- substitutional chlorine impurity (Cl_O) in amorphous InGaZnO4 prepared by melt quenching at 270 K/ps, at an O site originally bonded to Ga at 1.84 Å, Zn at 2.05 Å, In at 2.14 Å, Zn at 2.18 Å, Fermi level at the conduction band minimum, against ½Cl2 and ½O2: HISS (remark: a learned potential made the glass; not checked against measurements; one site in one model) E^f (q = +1) 3.13 eV, E^f (q = -1) 3.33 eV
- a Ge dangling bond (backed by two Si and one Ge) with added H near the interface of SiO2 on relaxed Si0.5Ge0.5(001), 0.5 Å into the Si0.5Ge0.5 from interface 2: r2SCAN meta-GGA (remark: one site in one model; a lower structure may be missing; the same calculation in HSE06 missed its lab check) dissociation energy for release of a free H atom, defect charge q = 0 in both initial and final states 3.32 eV, binding energy relative to an isolated H atom (positive if bound) with the Fermi level at the valence band maximum of Si0.5Ge0.5 3.24 eV, H binding energy Eb (free-atom reference, positive if bound, EF at Si0.5Ge0.5 midgap) 2.94 eV, binding energy with respect to free atomic hydrogen for a Fermi level at the Si0.5Ge0.5 conduction-band edge (positive means favourable) 2.64 eV
- clean (110) facet of Mo, reaction GaCl3 → GaCl2* + Cl* at a full inhibitor layer of aniline (bound by aniline → C6H6N* + ½ H2; 2.6 per nm²), less one molecule per cell,, 1.54 nm² cell, gas at 10 Pa: transition-state theory on rev-vdW-DF2//r2SCAN+rVV10 (remark: not checked against measurements; from a constrained structure, not a true saddle; other bonds change too; the top may be a constrained point on the way into the layer; with estimated vibrations) base-10 logarithm of the per-site net rate in s⁻¹ at 150 °C, assuming no competing reactions -1.4, base-10 logarithm of the per-site net rate in s⁻¹ at 250 °C, assuming no competing reactions 1.4, base-10 logarithm of the per-site net rate in s⁻¹ at 350 °C, assuming no competing reactions 1.8
- the aqueous conversion of [CdCl(OH)(H2O)4] (octahedral, singlet) to [CdCl(OH)(H2O)3] (trigonal bipyramidal, singlet), balanced by liquid water: ωB97M-V/SMD//B3LYP-D4 with 12 explicit outer waters and a learned potential's vibrations (remark: not checked against measurements; unsure by about 10 kJ/mol) standard Gibbs energy change at 25 °C 4.0 kJ mol⁻¹
- SrBi3 (Pm-3m), r2SCAN structure: r2SCAN + SOC + Boltzmann transport with a constant relaxation time (remark: the same calculation in r2SCAN missed its lab check on Hall coefficients for a constant mean free path; without dispersion, so weakly bound layers or chains may lie too far apart) ordinary low-field Hall coefficient RH at 295 K (negative for electrons) 2.84 ×10⁻¹⁰ m³/C
- C15 Laves phase BaPd2, r2SCAN structure: r2SCAN + SOC + Boltzmann transport with a constant mean free path (remark: the same calculation in r2SCAN missed its lab check; the mean Hall coefficient's sign depends on the scattering that is assumed) ordinary low-field Hall coefficient RH at 295 K (negative for electrons) -35.6 ×10⁻¹⁰ m³/C
- Al(N(CH3)2)2Cp adsorbed on Al-terminated RuAl(100): rev-vdW-DF2 shortest Al(adsorbate)–Al(surface) bond length 2.42 Å, minimum adsorbate–surface Al–Ru distance 2.60 Å, minimum adsorbate–surface N–Al distance 2.11 Å, minimum adsorbate–surface C–Al distance 2.11 Å, Al-N bond length of the adsorbed species 1.95 Å, C-N bond length of the adsorbed species 1.48 Å
- W-substituted In2O3 (Ia-3, 3.12% of In atoms replaced, dopant density 9.5×10²⁰ cm⁻³), periodic array of neutral dopants, site beside 6 O, at the undoped r2SCAN lattice, site symmetry 2, no spin-orbit coupling: r2SCAN meta-GGA (remark: not checked against measurements; another form is close in energy, and other methods may prefer it) energy shift of the top of the valence band on doping, with the cores of the host atoms lined up -0.056 eV, VBM spectral weight 90 %, fraction of the valence band edge state on tungsten 0.0 %, valence-band-edge spin splitting ΔEv (minority − majority) 0.015 eV, dopant-induced CB edge shift (host-core reference) 0.006 eV, CBM spectral weight 99 %
- amorphous HfO2 with 6.7 OH per nm², reaction C2H5O* + H2 → EtOH + H* at a full inhibitor layer of ethanol (bound by EtOH + OH* → C2H5O* + H2O; 5.9 per nm²), 1.19 nm² cell, gas at 10 Pa: transition-state theory on rev-vdW-DF2//r2SCAN+rVV10 (remark: r2SCAN+rVV10 missed its lab check on layers' densities and losses; one patch of a glass that a learned potential made; the reference surface relaxed to a lower form) Arrhenius activation energy Ea with the adsorbed state as initial state, T = 250 °C 1.15 eV, common logarithm of the forward reaction rate coefficient (per second, from the adsorbed state) at 250 °C 0.6, log10 of the reverse rate constant in s⁻¹ at 250 °C 12.6, −kB d ln k_des/d(1/T) of the gaseous product at 250 °C 0.47 eV, common logarithm of k_des in s⁻¹ for the volatile product at 250 °C 12.8, log10 of the reactive sticking probability at 250 °C -13.7
- (103)[010] symmetric tilt grain boundary in θ-CuAl2: DFT (PBEsol) (remark: not checked against measurements) interfacial work of separation 2.27 J/m²
- GaCl2⁺ + SiH3O + 2e⁻ channel in electron ionization of gas-phase GaCl2(OSiH3): r2SCAN-D4//ωB97X-D3(BJ) (remark: not checked against measurements) thermochemical reaction threshold ΔE(0 K) 12.44 eV
- [Si(C6H5O3)(OH)3] in aqueous solution, tetrahedral, singlet, ligand bound by 1 phenolic O; ligand, in any protonation state: maltolate: B3LYP-D4/C-PCM with 12 explicit outer waters mean bond length from Si to the ligand's phenolic O 1.656 Å, average Si–O(hydroxide) bond length 1.629 Å, number of H-bonds donated by the solute to the outer waters 3, number of H-bonds accepted by the solute from the outer waters 5
- phosphosilicate glass (PSG) with P:Si = 1:8 (Si32P4O74 model), reaction P=O + H2O → P(OH)-OH of one molecule with one P=O bond, at one 1.46 Å bond picked as typical, with the attacked P bonded to 4 O, and the double bond's O to 1 P: r2SCAN+rVV10 (remark: this method missed its lab check on reaction energies; the glass is a bond-switching model) ΔE_rxn (vs. free molecule + empty glass, negative = favourable) 0.30 eV
- gas-phase dissociative electron attachment e⁻ + MgH(NHMe) → Mg(NHMe) + H⁻: r2SCAN-D4//ωB97X-D3(BJ) (remark: not checked against measurements) thermochemical reaction threshold ΔE(0 K) 2.15 eV
- NH2/H-terminated Si(100)-(2×1) (one of each per dimer, all NH2 on the same side of the dimer row), reaction N-H* + AlMe2(OiPr) → N-AlMe(OiPr)* + CH4 (first ligand exchange), 1.18 nm² cell: transition-state theory on RPBE//r2SCAN+rVV10 (remark: r2SCAN+rVV10 missed its lab check on barriers) log10 k for the surface reaction of the adsorbed reactant (k in s⁻¹, 100 °C) 0.4, log10 k for the surface reaction of the adsorbed reactant (k in s⁻¹, 200 °C) 3.0, log10 k for the surface reaction of the adsorbed reactant (k in s⁻¹, 300 °C) 4.8, log10 k for the surface reaction of the adsorbed reactant (k in s⁻¹, 400 °C) 6.0
- In_Hf defect near the interface between amorphous HfO2 and the amorphous InGaZn4O7 beneath it, 0.7 Å into the amorphous HfO2 from interface 1, at a site bonded to 5 O: HSE06 hybrid DFT (remark: one site in one model; this method missed its lab check) effective correlation energy U (negative for negative-U behavior), charge state 0 -0.20 eV